With r2SCAN, we obtain for SnGe in F-43m a density of states within about 0.4 eV of the Fermi level of 0.041 states/eV per atom.
With r2SCAN, we obtain for Sc2InGaO6 in R3 a mean electron effective mass of 0.44 electron masses.
Calculations on a neutral Se vacancy (site 5 of 6) in InSb3Se6 in Cm (30-atom cell, from the pure elements) with PBE+D3(BJ) yield a formation energy of 1.61 eV.
Calculations on a (110) slab of tetragonal HfTiNbN3 (hafnium titanium niobium nitride) in I4mm (4.4 Å thick film) with PBEsol yield a surface energy of 1.50 J/m².
With PBEsol, we obtain for a (001) slab of monoclinic CoNiB2 (cobalt nickel boride) in P2_1/m (16.0 Å thick film) a mean distance to the nearest neighbour of 1.924 Å, a distance between the film's outermost nuclei of 14.79 Å and a shortest distance between two atoms of 1.778 Å.
Calculations on the point defect Sb_Sn (site 2 of 4) in trigonal ordered SnS1.25Se0.75 in P3m1 (sublattice concentration 1/12) with PBE+D3(BJ) yield a substitution energy of 0.93 eV.
With PBEsol, we obtain for Mo substituting for Fe in Ni3Fe in I4/mmm (1 in 8) (remark: doubtful) a density of states within about 0.4 eV of the Fermi level of 1.024 states/eV per atom, a net spin moment of the cell of 30.11 μB and a largest spin moment on one atom of 2.789 μB.
Calculations on cubic Li-In compound LiIn in Pm-3m with PBEsol yield a density of states within about 0.4 eV of the Fermi level of 0.306 states/eV per atom.
With PBEsol, we obtain for the point defect In_i^{0} in monoclinic ScInNb2O8 (scandium indium niobium oxide) in P2 (24-atom supercell, elemental reference states) a formation energy of 5.04 eV.
With r2SCAN, we obtain for a (100) slab of monoclinic ordered In0.8Ga0.2Te in C2/m (6.2 Å thick film) a work function of 4.15 eV.
With PBE+D3, we obtain for a neutral P-on-Ga antisite (site 2 of 4) in Ga4Al2N3P3 in P3m1 (36-atom cell) a calculated gap between filled and empty levels of 0.000 eV.
Calculations on AgCuAu3Sn3 in Pm with PBE yield a density of states within about 0.4 eV of the Fermi level of 0.410 states/eV per atom.